DFT results

r2SCAN+rVV10+SOC predicts that neutral interstitial selenium (Se_i) in orthorhombic ordered CdS0.25Se0.75 in Amm2, No. 38 (vs. pure elements, 32 atoms/cell) (remark: doubtful: it includes the strain energy of another functional's geometry) has an E_form of 1.32 eV. DFT-r2SCAN predicts that mercury-site molybdenum (MoHg) in stannite SnHgCu2Te4 (1/4 substitution) has a substitution energy E_sub of 1.82 eV. vdW-DF3-opt2 predicts that the (10-10) face of hexagonal Au5Ta in P-62m, No. 189 (thickness t = 17.1 Å) has a work function of 5.44 eV. DFT-PBEsol gives the (110) surface of Y4RhNi in C2/c (12.4 Å film) an E_surf of 1.09 J/m². HSE12s predicts that the (100) surface of La4Sn2O in I4/mmm (9.6 Å film) (remark: doubtful: it includes the strain energy of another functional's geometry) has an E_surf of 0.87 J/m². PET-MAD-S 1.6 (machine-learned potential) gives hexagonal Cu3SrSi2 in P63/mmc, No. 194 a single-crystal elastic constant C11 of -31.77 GPa, a single-crystal elastic constant C12 of 288.7 GPa, a single-crystal elastic constant C13 of 38.07 GPa, a single-crystal elastic constant C33 of 134.7 GPa and a single-crystal elastic constant C44 of 14.24 GPa. DFT (LDA) gives the (100) surface of Hf2Ni2Zn3 in C2/m (8.2 Å film) a near-Fermi-level density of states (DOS, window half-width ≈ 0.2 eV) of 0.804 states/eV per atom. DFT-HSE06 gives orthorhombic CaLiSb in Pnma, No. 62 a strong-absorption edge at α = 10 × 10⁴ cm⁻¹ of 2.305 eV, a reflectance R at λ = 589 nm of 36.19 %, a n at 589 nm of 4.009, an extinction coefficient at 589 nm of 0.207, a n at 193 nm of 1.100 and an extinction coefficient at 193 nm of 2.132. r2SCAN0 predicts that Ti substituting for Ca in Sr5Ca in Pmmn (1 in 4) has a maximum site-projected spin moment of 1.958 Bohr magnetons. DFT-HSE06 gives monoclinic InBi2S4Cl in C2/m, No. 12 (remark: doubtful: it relaxed to a cell whose proportions differ from the given one's by over 8%) a volume per atom of 25.4 Å³/atom. DFT-PBEsol predicts that the (11-20) face of rhombohedral InSbO3 in R3m, No. 160 (thickness t = 11.9 Å) (remark: doubtful: the cells may differ in a second way, such as a distortion that only some of them made, so their differences needn't come from the stated change) has an E_surf of 0.85 J/m². DFT-r2SCAN predicts that the (010) face of monoclinic Ag5Au7 in C2/m, No. 12 (thickness t = 8.6 Å) has a work function of 4.72 eV. DFT (LDA) gives S substituting for O (site 3 of 6) in BaV3O8 in P21/m (1 in 32) (remark: doubtful: it includes the strain energy of another functional's geometry) a substitution energy E_sub of 4.28 eV. DFT-r2SCAN predicts that the (110) surface of Ti5S4 in I4/m (13.2 Å film) has a calculated VBM–CBM gap of 0.00 eV. MACE-MPA-0 (machine-learned potential) gives the (010) face of monoclinic La6PSb5 in C2/m, No. 12 (thickness t = 6.8 Å) an E_surf of 0.89 J/m². DFT-r2SCAN predicts that the (100) face of tetragonal AuHfN in I4/mmm, No. 139 (thickness t = 3.9 Å) has an ionisation energy of 5.02 eV.